Calculated properties

| Formula | Space group | System | Functional | Remark | Result |
|---|---|---|---|---|---|
| α-alumina | R-3c, #167 | fluorine atom occupying an oxygen lattice site (F<sub>O</sub>), defect charge -1, off-center F resembling an interstitial next to a vacancy, scattering by free carriers excluded, 1e20 defects per cm³ | r²SCAN + T-matrix and Boltzmann transport | this method missed its lab check on dopants that give free carriers; the defect's scattering is probably a little low | mode-averaged phonon-defect scattering rate at 2 THz with only the interatomic force constants (IFCs) perturbed 12 ns⁻¹; mode-averaged phonon-defect scattering rate at 3 THz with only the interatomic force constants (IFCs) perturbed 290 ns⁻¹; mode-averaged phonon-defect scattering rate at 4 THz with only the interatomic force constants (IFCs) perturbed 110 ns⁻¹; mode-averaged phonon-defect scattering rate at 6 THz with only the interatomic force constants (IFCs) perturbed 180 ns⁻¹; mode-averaged phonon-defect scattering rate at 8 THz with only the interatomic force constants (IFCs) perturbed 140 ns⁻¹; mode-averaged phonon-defect scattering rate at 12 THz with only the interatomic force constants (IFCs) perturbed 170 ns⁻¹ |
| 4H-silicon carbide | P6<sub>3</sub>mc, #186 | interstitial fluorine (F<sub>i</sub>), 4H structure, charge state -1, electron-phonon scattering not included, defect density 1e20 cm^-3 | PBEsol (partly with r²SCAN force constants) + T-matrix and Boltzmann transport | the same calculation in r2SCAN missed its lab check on dopants that give free carriers; the defect's scattering is probably a little low; from a small supercell, whose images affect the defect strongly | mode-averaged phonon-defect scattering rate at 2 THz with only the interatomic force constants (IFCs) perturbed 0.11 ns⁻¹; mode-averaged phonon-defect scattering rate at 3 THz with only the interatomic force constants (IFCs) perturbed 0.53 ns⁻¹; mode-averaged phonon-defect scattering rate at 4 THz with only the interatomic force constants (IFCs) perturbed 1.6 ns⁻¹; mode-averaged phonon-defect scattering rate at 6 THz with only the interatomic force constants (IFCs) perturbed 7.6 ns⁻¹; mode-averaged phonon-defect scattering rate at 8 THz with only the interatomic force constants (IFCs) perturbed 28 ns⁻¹; mode-averaged phonon-defect scattering rate at 12 THz with only the interatomic force constants (IFCs) perturbed 26 ns⁻¹ |
| silicon-I | - | substitutional cobalt atom (Co<sub>Si</sub>), charge state +1, free-carrier scattering neglected, defect concentration 1 × 10²⁰ cm⁻³ | PBEsol (partly with r²SCAN force constants) + T-matrix and Boltzmann transport | the same calculation in r2SCAN missed its lab check on dopants that give free carriers; from a small supercell, whose images affect the defect strongly; sensitive to a small gap between the defect's levels | mode-averaged phonon-defect scattering rate at 1 THz with only the interatomic force constants (IFCs) perturbed 0.19 ns⁻¹; mode-averaged phonon-defect scattering rate at 1.5 THz with only the interatomic force constants (IFCs) perturbed 1.0 ns⁻¹; mode-averaged phonon-defect scattering rate at 2 THz with only the interatomic force constants (IFCs) perturbed 3.3 ns⁻¹; mode-averaged phonon-defect scattering rate at 3 THz with only the interatomic force constants (IFCs) perturbed 48 ns⁻¹; mode-averaged phonon-defect scattering rate at 4 THz with only the interatomic force constants (IFCs) perturbed 92 ns⁻¹; mode-averaged phonon-defect scattering rate at 6 THz with only the interatomic force constants (IFCs) perturbed 97 ns⁻¹ |
| wurtzite zinc oxide | P6<sub>3</sub>mc, #186 | molybdenum atom occupying a zinc lattice site (Mo<sub>Zn</sub>), charge state +4, free-carrier scattering neglected, defect concentration 1 × 10²⁰ cm⁻³ | PBEsol (partly with r²SCAN force constants) + T-matrix and Boltzmann transport | the same calculation in r2SCAN missed its lab check on dopants that give free carriers; the defect's scattering is probably a little low; the change in the bonds probably reaches beyond the atoms calculated; the longest shear waves are probably too slow; rough, as a distortion around the defect is nearly unstable | mode-averaged phonon-defect scattering rate at 0.5 THz with only the interatomic force constants (IFCs) perturbed 0.62 ns⁻¹; mode-averaged phonon-defect scattering rate at 1 THz with only the interatomic force constants (IFCs) perturbed 6.8 ns⁻¹ |
| MgO | Fm-3m | interstitial H, charge -1, no free-carrier scattering, 1e20 defects/cm³ | HSE06 (partly with r²SCAN force constants) + T-matrix and Boltzmann transport | the same calculation in r2SCAN missed its lab check on dopants that give free carriers; the defect's scattering is probably a little low | mode-averaged phonon-defect scattering rate at 2 THz with only the interatomic force constants (IFCs) perturbed 8.1 ns⁻¹; mode-averaged phonon-defect scattering rate at 3 THz with only the interatomic force constants (IFCs) perturbed 49 ns⁻¹; mode-averaged phonon-defect scattering rate at 4 THz with only the interatomic force constants (IFCs) perturbed 140 ns⁻¹; mode-averaged phonon-defect scattering rate at 6 THz with only the interatomic force constants (IFCs) perturbed 300 ns⁻¹; mode-averaged phonon-defect scattering rate at 8 THz with only the interatomic force constants (IFCs) perturbed 140 ns⁻¹; mode-averaged phonon-defect scattering rate at 12 THz with only the interatomic force constants (IFCs) perturbed 150 ns⁻¹ |
| cubic diamond (carbon) | - | substitutional barium atom (Ba<sub>C</sub>), neutral charge state, defect density 1×10²⁰ cm⁻³ | PBEsol (partly with r²SCAN force constants) + T-matrix and Boltzmann transport | the same calculation in r2SCAN missed its lab check; from a small supercell, whose images affect the defect strongly | mode-averaged phonon-defect scattering rate at 4 THz with only the interatomic force constants (IFCs) perturbed 0.42 ns⁻¹; mode-averaged phonon-defect scattering rate at 6 THz with only the interatomic force constants (IFCs) perturbed 2.3 ns⁻¹; mode-averaged phonon-defect scattering rate at 8 THz with only the interatomic force constants (IFCs) perturbed 8.4 ns⁻¹; mode-averaged phonon-defect scattering rate at 12 THz with only the interatomic force constants (IFCs) perturbed 88 ns⁻¹; mode-averaged phonon-defect scattering rate at 16 THz with only the interatomic force constants (IFCs) perturbed 220 ns⁻¹; mode-averaged phonon-defect scattering rate at 24 THz with only the interatomic force constants (IFCs) perturbed 160 ns⁻¹ |
| β-gallium oxide | C2/m, #12 | arsenic atom occupying an oxygen lattice site (As<sub>O</sub>), As off-center from the threefold O site adjoining two tetrahedrally coordinated Ga, charge state -1, at 1×10²⁰ defects cm⁻³, excluding scattering by free carriers | HSE06 (partly with r²SCAN force constants) + T-matrix and Boltzmann transport | the same calculation in r2SCAN missed its lab check on dopants that give free carriers; the defect's scattering is probably a little low | mode-averaged phonon-defect scattering rate at 1.5 THz with only the interatomic force constants (IFCs) perturbed 10 ns⁻¹; mode-averaged phonon-defect scattering rate at 2 THz with only the interatomic force constants (IFCs) perturbed 64 ns⁻¹; mode-averaged phonon-defect scattering rate at 3 THz with only the interatomic force constants (IFCs) perturbed 130 ns⁻¹; mode-averaged phonon-defect scattering rate at 4 THz with only the interatomic force constants (IFCs) perturbed 120 ns⁻¹; mode-averaged phonon-defect scattering rate at 6 THz with only the interatomic force constants (IFCs) perturbed 110 ns⁻¹ |
| ZnInGaO4 | R3m | W on In's site, ordered model, charge +3, no free-carrier scattering, 1e20 defects/cm³ | PBEsol (partly with r²SCAN force constants) + T-matrix and Boltzmann transport | the same calculation in r2SCAN missed its lab check on dopants that give free carriers; the defect's scattering is probably a little low; the change in the bonds probably reaches beyond the atoms calculated; the real, disordered material conducts heat much less well | mode-averaged phonon-defect scattering rate at 0.5 THz with only the interatomic force constants (IFCs) perturbed 0.16 ns⁻¹; mode-averaged phonon-defect scattering rate at 1 THz with only the interatomic force constants (IFCs) perturbed 2.4 ns⁻¹; mode-averaged phonon-defect scattering rate at 1.5 THz with only the interatomic force constants (IFCs) perturbed 59 ns⁻¹; mode-averaged phonon-defect scattering rate at 2 THz with only the interatomic force constants (IFCs) perturbed 180 ns⁻¹; mode-averaged phonon-defect scattering rate at 3 THz with only the interatomic force constants (IFCs) perturbed 97 ns⁻¹; mode-averaged phonon-defect scattering rate at 4 THz with only the interatomic force constants (IFCs) perturbed 120 ns⁻¹ |
| zinc-blende InP | F-43m | Sb on In's site, neutral, 1e20 defects/cm³ | r²SCAN + T-matrix and Boltzmann transport | this method missed its lab check | mode-averaged phonon-defect scattering rate at 0.5 THz with only the interatomic force constants (IFCs) perturbed 1.3 ns⁻¹; mode-averaged phonon-defect scattering rate at 1 THz with only the interatomic force constants (IFCs) perturbed 70 ns⁻¹; mode-averaged phonon-defect scattering rate at 1.5 THz with only the interatomic force constants (IFCs) perturbed 160 ns⁻¹; mode-averaged phonon-defect scattering rate at 2 THz with only the interatomic force constants (IFCs) perturbed 53 ns⁻¹; mode-averaged phonon-defect scattering rate at 3 THz with only the interatomic force constants (IFCs) perturbed 23 ns⁻¹ |
| bixbyite In2O3 | Ia-3 | Al on In's site, S6-symmetric In site, charge +2, no free-carrier scattering, 1e20 defects/cm³ | PBEsol (partly with r²SCAN force constants) + T-matrix and Boltzmann transport | the same calculation in r2SCAN missed its lab check on dopants that give free carriers; the defect's scattering is probably a little low; rough, as an atom is too loosely held to be harmonic | mode-averaged phonon-defect scattering rate at 0.5 THz with only the interatomic force constants (IFCs) perturbed 0.19 ns⁻¹; mode-averaged phonon-defect scattering rate at 1 THz with only the interatomic force constants (IFCs) perturbed 4.1 ns⁻¹; mode-averaged phonon-defect scattering rate at 1.5 THz with only the interatomic force constants (IFCs) perturbed 38 ns⁻¹; mode-averaged phonon-defect scattering rate at 2 THz with only the interatomic force constants (IFCs) perturbed 83 ns⁻¹; mode-averaged phonon-defect scattering rate at 3 THz with only the interatomic force constants (IFCs) perturbed 110 ns⁻¹; mode-averaged phonon-defect scattering rate at 4 THz with only the interatomic force constants (IFCs) perturbed 110 ns⁻¹ |
| zincblende GeSi | - | tin atom occupying a germanium lattice site (Sn<sub>Ge</sub>), ordered cell, neutral defect density 1e20 cm⁻³ | r²SCAN + T-matrix and Boltzmann transport | this method missed its lab check; the real, disordered material conducts heat much less well | mode-averaged phonon-defect scattering rate at 0.5 THz with only the interatomic force constants (IFCs) perturbed 0.00068 ns⁻¹; mode-averaged phonon-defect scattering rate at 1 THz with only the interatomic force constants (IFCs) perturbed 0.011 ns⁻¹; mode-averaged phonon-defect scattering rate at 1.5 THz with only the interatomic force constants (IFCs) perturbed 0.066 ns⁻¹; mode-averaged phonon-defect scattering rate at 2 THz with only the interatomic force constants (IFCs) perturbed 0.37 ns⁻¹; mode-averaged phonon-defect scattering rate at 3 THz with only the interatomic force constants (IFCs) perturbed 12 ns⁻¹; mode-averaged phonon-defect scattering rate at 4 THz with only the interatomic force constants (IFCs) perturbed 8.9 ns⁻¹ |
| zincblende boron phosphide | F-43m, #216 | silicon atom occupying a boron lattice site (Si<sub>B</sub>), charge state +1, free-carrier scattering neglected, defect concentration 1 × 10²⁰ cm⁻³ | r²SCAN + T-matrix and Boltzmann transport | this method missed its lab check on dopants that give free carriers | mode-averaged phonon-defect scattering rate at 1.5 THz with only the interatomic force constants (IFCs) perturbed 0.0088 ns⁻¹; mode-averaged phonon-defect scattering rate at 2 THz with only the interatomic force constants (IFCs) perturbed 0.029 ns⁻¹; mode-averaged phonon-defect scattering rate at 3 THz with only the interatomic force constants (IFCs) perturbed 0.16 ns⁻¹; mode-averaged phonon-defect scattering rate at 4 THz with only the interatomic force constants (IFCs) perturbed 0.61 ns⁻¹; mode-averaged phonon-defect scattering rate at 6 THz with only the interatomic force constants (IFCs) perturbed 6.1 ns⁻¹; mode-averaged phonon-defect scattering rate at 8 THz with only the interatomic force constants (IFCs) perturbed 44 ns⁻¹ |